First-principles data

wolframite-type GaNbO4, (010) facet, film thickness 5.6 Å by WC (remark: doubtful: the cells may differ in a second way, such as a distortion that only some of them made, so their differences needn't come from the stated change) => conduction band minimum below the vacuum level 3.81 eV
SnTeS4 (space group P2/m, monoclinic), ultrathin sheet, 1-layer by PBEsol+D3(BJ) => conduction band minimum below the vacuum level 5.15 eV
Hf4ZrSe10 (space group C2/m, monoclinic), ultrathin sheet, 1-layer by HSE06+D3 => conduction band minimum below the vacuum level 4.85 eV
InAl3BAs5 (space group R3m), (11-20) surface, 3.9 Å film by DFT-PBEsol => conduction band minimum below the vacuum level 3.90 eV
BaAgSbSe3 (space group P2_1/m, monoclinic), (110) facet, film thickness 11.3 Å by DFT-r2SCAN => conduction band minimum below the vacuum level 3.07 eV
K2CaBr4 (space group C2/m, monoclinic), (100) facet, film thickness 6.1 Å by DFT-HSE06 => conduction band minimum below the vacuum level 1.50 eV
VOF (space group P4_12_12, tetragonal), (001) facet, film thickness 7.6 Å by DFT-r2SCAN => conduction band minimum below the vacuum level 3.43 eV
Al3BP3As (space group Pmm2, orthorhombic), (100) facet, film thickness 9.2 Å by MS2 => conduction band minimum below the vacuum level 4.81 eV
CaTl2Br4 (space group C2/m, monoclinic), (001) facet, film thickness 15.8 Å by DFT-HSE06 => conduction band minimum below the vacuum level 2.31 eV
LiAlSe2 (space group Pna21), (010) surface, 4.1 Å film by HSEsol => conduction band minimum below the vacuum level 2.98 eV
ZnAs2 (space group P2_1/c, monoclinic), (001) facet, film thickness 3.9 Å by DFT-PBEsol => conduction band minimum below the vacuum level 4.55 eV
RbBi2Br7 (space group P-1, triclinic), (010) facet, film thickness 9.1 Å by DFT-PBEsol => conduction band minimum below the vacuum level 3.98 eV